Calculated properties

monoclinic Y2Ta2C3 [C2/m]; r2SCAN; volume-normalised absorption cross-section of a small spherical particle in water over 400–700 nm: 16 μm²/μm³; volume-normalised absorption cross-section of a small spherical particle in water over 700–1350 nm: 8.0 μm²/μm³
ScRu2IrC [P4/mmm]; r2SCAN; volume-normalised absorption cross-section of a small spherical particle in water over 400–700 nm: 6.5 μm²/μm³; volume-normalised absorption cross-section of a small spherical particle in water over 700–1350 nm: 4.5 μm²/μm³
tetragonal Ti2MoAl [P4/mmm]; r2SCAN; volume-normalised absorption cross-section of a small spherical particle in water over 400–700 nm: 9.8 μm²/μm³; volume-normalised absorption cross-section of a small spherical particle in water over 700–1350 nm: 4.1 μm²/μm³
LaRu2GeN [Cmcm]; r2SCAN; volume-normalised absorption cross-section of a small spherical particle in water over 400–700 nm: 13 μm²/μm³; volume-normalised absorption cross-section of a small spherical particle in water over 700–1350 nm: 5.3 μm²/μm³
orthorhombic Cu6Al5 [Cmmm]; r2SCAN; volume-normalised absorption cross-section of a small spherical particle in water over 400–700 nm: 9.7 μm²/μm³; volume-normalised absorption cross-section of a small spherical particle in water over 700–1350 nm: 4.5 μm²/μm³
cubic Mg3Ga [Pm-3m]; r2SCAN; volume-normalised absorption cross-section of a small spherical particle in water over 400–700 nm: 7.9 μm²/μm³; volume-normalised absorption cross-section of a small spherical particle in water over 700–1350 nm: 2.3 μm²/μm³
Ir2InGa2 [I4/mmm]; r2SCAN; volume-normalised absorption cross-section of a small spherical particle in water over 400–700 nm: 14 μm²/μm³; volume-normalised absorption cross-section of a small spherical particle in water over 700–1350 nm: 3.9 μm²/μm³
rhombohedral Ta4Nb3Ni6 [R-3m]; r2SCAN; volume-normalised absorption cross-section of a small spherical particle in water over 400–700 nm: 12 μm²/μm³; volume-normalised absorption cross-section of a small spherical particle in water over 700–1350 nm: 3.7 μm²/μm³
Pd7Cu2Au3 [Fmmm]; r2SCAN; volume-normalised absorption cross-section of a small spherical particle in water over 400–700 nm: 20 μm²/μm³; volume-normalised absorption cross-section of a small spherical particle in water over 700–1350 nm: 4.2 μm²/μm³
tetragonal NbNiIr2 [P4/mmm]; r2SCAN; volume-normalised absorption cross-section of a small spherical particle in water over 400–700 nm: 6.5 μm²/μm³; volume-normalised absorption cross-section of a small spherical particle in water over 700–1350 nm: 2.3 μm²/μm³
monoclinic Zr3Ag2Ga4 [C2/m]; r2SCAN; volume-normalised absorption cross-section of a small spherical particle in water over 400–700 nm: 13 μm²/μm³; volume-normalised absorption cross-section of a small spherical particle in water over 700–1350 nm: 4.8 μm²/μm³
tetragonal Mg4AuZn [I422]; r2SCAN; volume-normalised absorption cross-section of a small spherical particle in water over 400–700 nm: 11 μm²/μm³; volume-normalised absorption cross-section of a small spherical particle in water over 700–1350 nm: 1.5 μm²/μm³
monoclinic Hf5TiN5 [C2/m]; r2SCAN; volume-normalised absorption cross-section of a small spherical particle in water over 400–700 nm: 23 μm²/μm³; volume-normalised absorption cross-section of a small spherical particle in water over 700–1350 nm: 5.3 μm²/μm³
tetragonal BaPd2AuP [P4/nmm]; r2SCAN; volume-normalised absorption cross-section of a small spherical particle in water over 400–700 nm: 18 μm²/μm³; volume-normalised absorption cross-section of a small spherical particle in water over 700–1350 nm: 6.9 μm²/μm³
tetragonal ScAu2Zn [P4/mmm]; r2SCAN; volume-normalised absorption cross-section of a small spherical particle in water over 400–700 nm: 20 μm²/μm³; volume-normalised absorption cross-section of a small spherical particle in water over 700–1350 nm: 4.9 μm²/μm³
tetragonal ZrFeCoSi2 [I-4m2]; r2SCAN; volume-normalised absorption cross-section of a small spherical particle in water over 400–700 nm: 15 μm²/μm³; volume-normalised absorption cross-section of a small spherical particle in water over 700–1350 nm: 7.1 μm²/μm³